First-principles data

PBEsol run on quartz-type aluminum orthoarsenate finished: electron effective mass = 0.50 electron masses
r2SCAN run on monoclinic In₃AlP₄ (Pm) finished: volume = 24.3 Å³ per atom
LDA run on rhombohedral InGaSe₂ (R3m) finished: bulk modulus = 30 GPa
GW (G0W0@PBE) run on zinc blende tin monocarbide (F4̄3m) finished: calculated band gap = 1.05 eV
PBE run on trigonal PbSi₃C₂Ge₂ (P3m1) (remark: doubtful: it includes the strain energy of another functional's geometry) finished: formation energy = 0.25 eV per atom
CHGNet 0.3.0 (machine-learned potential) run on chalcopyrite silver gallium diselenide, (001) in-plane biaxial strain of -3.6% finished: lowest optical phonon at the zone centre (negative if imaginary) = 20.30 cm⁻¹
PBEsol run on Al4P3As (Amm2) (remark: without LO-TO splitting) finished: highest zone-center phonon = 426 cm⁻¹
HSE06 run on Sr2ZrTiO6 (P4mm) finished: calculated band gap = 3.38 eV
r2SCAN run on hexagonal Ta₂NbV₃N₆ (P6̄), (0001)-plane biaxial strain: +3%, cell clamped out of plane finished: mean distance to the nearest neighbour = 2.026 Å, shortest distance from Ta to its first shell of neighbours = 2.169 Å, longest distance from Ta to its first shell of neighbours = 2.170 Å
PBEsol run on rhombohedral Li₂Cr₃SO₈ (R3̄m) finished: magnetic moment = 0.57 μB per atom
PW91 run on cubic Laves phase LaAl2 (Fd-3m) finished: formation energy = -0.49 eV per atom; vs experiment: formation enthalpy = -150.62 kJ/mol (298 K)
PBEsol run on RuWO5 (Amm2), +0.75% biaxial strain in the (100) plane finished: volume = 12.9 Å³ per atom